Calculated properties

r2SCAN+rVV10 run on amorphous WO₃ surface bearing 4.1 OH groups per square nanometer, a model of the native oxide on W metal, reaction [C2H3O2]* + MoCl5 → Cl* + [C2H3O2]MoCl4 at a full inhibitor layer of acetic acid (bound by AcOH + OH* → C2H3O2* + H2O; 3.4 per nm²), less one molecule per cell,, surface cell area 1.46 nm² (remark: not checked against measurements; one patch of a glass that a learned potential made) finished: reaction energy (from the separated reactants to the adsorbed products) = -0.77 eV, reaction energy (from the separated reactants to the separated products) = -0.09 eV
r2SCAN+rVV10 run on amorphous TiO2 with 4.1 OH per nm², carrying the product of O-H* + Ru(chd)(CO)3 → O-Ru(CO)3(chd·H)*, H2 adsorbed, 1.46 nm² cell (remark: one patch of a glass that a learned potential made) finished: shortest distance from the molecule's H to the surface's Ti = 2.57 Å, net Bader charge of the adsorbed molecule = 0.01 e
transition-state theory on r2SCAN+rVV10 run on bare (111) face of copper, reaction RuCpEt(CO)2 → Ru(C5H5)Et(CO)* + CO* (RuCpEt(CO)2 = dicarbonyl(cyclopentadienyl)(ethyl)ruthenium) at a full inhibitor layer of butanethiol (bound by BuSH → C4H9S* + ½ H2; 6.1 per nm²), less one molecule per cell,, surface cell area 1.48 nm², p = 10 Pa (remark: not checked against measurements; the product can fall back, so it assumes a further step that takes 1 s; with estimated vibrations) finished: log10 of the net rate per site in s⁻¹, ignoring competing reactions (150 °C) = -38.3, log10 of the net rate per site in s⁻¹, ignoring competing reactions (250 °C) = -33.7, log10 of the net rate per site in s⁻¹, ignoring competing reactions (350 °C) = -30.5
transition-state theory on rev-vdW-DF2//r2SCAN+rVV10 run on bare W(110), reaction Ru(EtCp)2 → Ru(EtCp)* + EtCp* (Ru(EtCp)2 = bis(ethylcyclopentadienyl)ruthenium) at a full inhibitor layer of butanethiol (bound by BuSH → C4H9S* + ½ H2; 6.1 per nm²), 1.48 nm² cell, gas at 10 Pa (remark: not checked against measurements; from a constrained structure, not a true saddle; the final products' energy is unknown; the inhibitors move aside, over an unknown barrier; with estimated vibrations) finished: log10 of the net rate per site in s⁻¹, ignoring competing reactions (150 °C) = -122.9, log10 of the net rate per site in s⁻¹, ignoring competing reactions (250 °C) = -99.8, log10 of the net rate per site in s⁻¹, ignoring competing reactions (350 °C) = -84.0
optB88-vdW//r2SCAN+rVV10 run on bare TiN(100) slab, reaction Ru(EtCp)2 → C14H17Ru* + H* (by C-H scission, on the surface's metal atoms; Ru(EtCp)2 = bis(ethylcyclopentadienyl)ruthenium) at a full inhibitor layer of octylphosphonic acid (bound by OctPO3H2 → PC8H18O3* + ½ H2; 5.0 per nm²), surface cell area 1.78 nm² (remark: not checked against measurements; from a constrained structure, not a true saddle; its electronic state is in doubt) finished: activation barrier (from the adsorbed state) = 3.46 eV
transition-state theory on optB88-vdW//r2SCAN+rVV10 run on α-cristobalite SiO2(101) with 4.9 Cl per nm², reaction Cl* + HfCp(NMe2)3 → NMe2* + Hf(C5H5)Cl(NMe2)2 (HfCp(NMe2)3 = (cyclopentadienyl)tris(dimethylamido)hafnium), 1.63 nm² cell, gas at 10 Pa (remark: r2SCAN+rVV10 missed its lab check on sticking probabilities; a lower path may exist) finished: log10 of the net rate per site in s⁻¹, ignoring competing reactions (150 °C) = -6.1, log10 of the net rate per site in s⁻¹, ignoring competing reactions (250 °C) = -5.7, log10 of the net rate per site in s⁻¹, ignoring competing reactions (350 °C) = -5.4, log10 of the net rate per site in s⁻¹, ignoring competing reactions (450 °C) = -5.1
rev-vdW-DF2//r2SCAN+rVV10 run on Mo(110), with half a layer of O in threefold hollows (2×1), reaction Hf(NEtMe)4 → Hf(NEtMe)3* + NEtMe* (Hf(NEtMe)4 = tetrakis(ethylmethylamido)hafnium), 1.12 nm² cell (remark: r2SCAN+rVV10 missed its lab check on barriers; a lower path may exist; crowded by its periodic images) finished: activation barrier (from the adsorbed state) = 0.21 eV, transition-state energy (relative to the separated reactants) = -2.12 eV
r2SCAN+rVV10 run on bare TiC(100), reaction Ru(tmm)(CO)3 → C7H5O3Ru* + H* (by C-H scission; Ru(tmm)(CO)3 = tricarbonyl(trimethylenemethane)ruthenium), 1.21 nm² cell (remark: not checked against measurements) finished: reaction energy (from the separated reactants to the adsorbed products, with the surface annealed) = -0.41 eV
transition-state theory on HSE06-D3(BJ)//r2SCAN+rVV10 run on 2×1 reconstruction of the Si₀.₅Ge₀.₅ (100) surface terminated with one hydrogen per dimerized atom, MoCl5 adsorbed, surface cell area 1.22 nm², p = 10 Pa (remark: not checked against measurements; one random arrangement of the alloy) finished: log10 of the equilibrium fractional coverage by the intact molecule, ignoring reactions (250 °C) = -3.1
r2SCAN+rVV10 run on amorphous HfO2 with 6.7 OH per nm², reaction Hf(NMe2)4 → HfC8H24N4(H)* (in which the surface's O-H bond parts, with what it took from the surface in brackets; Hf(NMe2)4 = tetrakis(dimethylamido)hafnium) at a full inhibitor layer of HCOOH (bound by HCOOH + OH* → CHO2* + H2O; 6.7 per nm²), less one molecule per cell,, 1.19 nm² cell (remark: an unconfirmed saddle; one patch of a glass that a learned potential made) finished: reacting N-H distance at the transition state = 1.58 Å, reacting O-H distance at the transition state = 1.07 Å
transition-state theory on HSE06-D3(BJ)//r2SCAN+rVV10 run on OH-terminated wurtzite ZnO(0001) with a bridging hydroxyl density of 5.6 nm⁻², reaction [C4H9S]* + Hf(NMe2)4 → NMe2* + [C4H9S]Hf(NMe2)3 (Hf(NMe2)4 = tetrakis(dimethylamido)hafnium) at a full inhibitor layer of butanethiol (bound by BuSH + OH* → C4H9S* + H2O; 5.5 per nm²), surface cell area 1.44 nm², p = 10 Pa (remark: not checked against measurements; from a constrained structure, not a true saddle; the polar slab has an unscreened field; with estimated vibrations) finished: Arrhenius activation energy of the reaction from the adsorbed state (250 °C) = 6.82 eV, log10 of the rate constant of the reaction from the adsorbed state in s⁻¹ (250 °C) = -58.0, log10 of the reaction probability per collision (250 °C) = -72.9
transition-state theory on optB88-vdW//r2SCAN+rVV10 run on distorted cubic TaN(100), bare, reaction Mo(PhEt)2 → C16H19Mo* + H* (by C-H scission, with the H going to the surface's N; Mo(PhEt)2 = bis(ethylbenzene)molybdenum), surface cell area 1.54 nm², p = 10 Pa (remark: r2SCAN+rVV10 missed its lab check on sticking probabilities; a higher saddle may lie on the way; a structure isn't fully relaxed; its electronic state is in doubt; the adsorbed molecule has a nearly broken bond; the ideal slab's distortion is peculiar to this cell; the product can fall back, so it assumes a further step that takes 1 s; with estimated vibrations) finished: log10 of the net rate per site in s⁻¹, ignoring competing reactions (150 °C) = 0.8, log10 of the net rate per site in s⁻¹, ignoring competing reactions (250 °C) = -0.5, log10 of the net rate per site in s⁻¹, ignoring competing reactions (350 °C) = -2.7, log10 of the net rate per site in s⁻¹, ignoring competing reactions (450 °C) = -4.3